Rb2ZnCl4 in I4/mmm
functional: PBEsol
minimum optical phonon frequency ω_min at the Γ point (imaginary modes negative): 54.50 cm^-1

Ag4IClBr2 in I-4, No. 82
functional: PET-OMat-S (machine-learned potential)
minimum optical phonon frequency ω_min at the Γ point (imaginary modes negative): 25.65 cm^-1

D022 vanadium trialuminide in I4/mmm, No. 139, +1% (110) biaxial strain
functional: LDA
remark: without LO-TO splitting
highest Γ-point phonon frequency: 400 cm^-1

Al2In2NP2As in Pm, No. 6
functional: TPSS
calculated band-gap energy: 0.00 eV

In2Al2P3As in P-4m2, on the lattice of In2Ga2P3As
functional: HSE12s
calculated band-gap energy: 1.88 eV

cubic calcium difluoride, +0.75% axial strain in the [110] direction
functional: PET-OMat-S (machine-learned potential)
E_strained − E_unstrained: 0.223 meV atom⁻¹
σ (uniaxial, tension positive): 0.676 GPa

Cs2MgICl3 in Immm
functional: PET-OMAD-S (machine-learned potential)
ΔE_f: -1.83 eV/atom

SrLiO2 in P4/mmm, No. 123
functional: PBEsol
remark: without LO-TO splitting
highest Γ-point phonon frequency: 531 cm^-1

Hf3B4 in Immm
functional: PET-OMAD-S (machine-learned potential)
ΔE_f: -0.91 eV/atom

BaCaCdSe3 in Cmcm
functional: HSE06
calculated band-gap energy: 2.75 eV

CrRh in Pmma, No. 51, at 4 GPa
functional: r2SCAN
longest Cr bond length in the first coordination shell: 2.714 angstrom
volume strain ε_V: -1.377 %

GeSi3O8 in C2/m, No. 12
functional: r2SCAN
calculated band-gap energy: 4.82 eV

Co2PtNi2 in C2/m
functional: PBEsol
lattice parameter a: 7.944 angstrom
unit-cell parameter b: 3.576 angstrom
cell parameter along the c axis: 5.641 angstrom
density: 12.49 g/cm³
mean nearest-neighbor separation: 2.462 angstrom
β (conventional cell): 134.4 °

ZrTaV2Ge2 in P4mm
functional: r²SCAN-L
ΔE_f: -0.51 eV/atom

hexagonal-diamond germanium in P63/mmc, No. 194, +2.4% equibiaxial strain in (0001), other strain components zero
functional: PET-OMat-S (machine-learned potential)
E_strained − E_unstrained: 11.53 meV atom⁻¹
average in-plane stress (tensile positive): 3.084 GPa

MgHgTe2 in Cm, No. 8
functional: LDA
ΔE_f: -0.46 eV/atom

Rb2ZnSnTe4 in I-42m, No. 121
functional: LDA
remark: doubtful: it includes the strain energy of another functional's geometry
ΔE_f: -0.58 eV/atom

LaAuSn in P63mc
functional: r2SCAN
remark: without LO-TO splitting
highest Γ-point phonon frequency: 153 cm^-1

BeZnO2 in I-42d, No. 122, +1.5% equibiaxial strain in (100), other strain components zero
functional: r2SCAN
E_strained − E_unstrained: 4.576 meV atom⁻¹
average in-plane stress (tensile positive): 5.532 GPa

NaMgAsO4 in I-4, No. 82, at 10 GPa
functional: HSE06
calculated band-gap energy: 6.24 eV

LaOsSi3 in I4mm, No. 107, -3% equibiaxial strain in (001), other strain components zero
functional: PET-OMat-S (machine-learned potential)
remark: without LO-TO splitting
highest Γ-point phonon frequency: 417 cm^-1

Y4ZrAl5 in P4/mmm, No. 123
functional: AM05
remark: doubtful: it includes the strain energy of another functional's geometry
ΔE_f: -0.39 eV/atom

BaH4O2BrCl in Cm
functional: HSE06
ΔE_f: -1.57 eV/atom

CuAlTe2 in I-42d, +3% biaxial strain in the (100) plane, other dimensions held
functional: HSE06
mean nearest-neighbor separation: 2.669 angstrom
shortest bond length from Te to its first coordination sphere: 2.666 angstrom
longest Te bond length in the first coordination shell: 2.677 angstrom

YSH in P63/mmc, No. 194
functional: HSE06
calculated band-gap energy: 2.86 eV

Sr2Au2InAg in P1, No. 1
functional: LDA
calculated band-gap energy: 0.00 eV

trigonal elemental selenium, +1.6% (11-20) biaxial strain
functional: r²SCAN+D3(BJ)
cell parameter along the c axis: 5.102 angstrom
density: 4.801 g/cm³
mean nearest-neighbor separation: 2.388 angstrom
shortest bond length from Se to its first coordination sphere: 2.387 angstrom
longest Se bond length in the first coordination shell: 2.391 angstrom
out-of-plane strain ε_⊥ for the (11-20) orientation: -2.022 %
observed: unstrained Se (grey, hexagonal (A8), P3121): a = 4.364, c = 4.959 Å (293 K); unstrained Se (metallic, P3121): density = 4.79 g/cm³ (298 K)

CsK2AgO2 in I4/mmm, No. 139
functional: PBEsol
B_0: 32 GPa

Sn2GeSi in P-4m2, No. 115
functional: PBEsol
B_0: 56 GPa

Cu2Ga2Te3Se in C2
functional: r2SCAN
calculated band-gap energy: 0.64 eV

InAl4P5 in R3m, No. 160, same cell size and shape as InGa4P5
functional: HSEsol
calculated band-gap energy: 1.61 eV

Y6PdPtAg4 in I4/mmm, No. 139
functional: PBEsol
ΔE_f: -0.57 eV/atom